Simulation summary

6H-zinc monosulfide, Fe substitutional on Zn (Fe_Zn), Wyckoff site 2b, x = 1/3, y = 2/3, z = 0.83 by r2SCAN with HSE06 band edges (remark: further charges may be stable) -> emission width at 300 K (electron capture at charge +1) 0.29 eV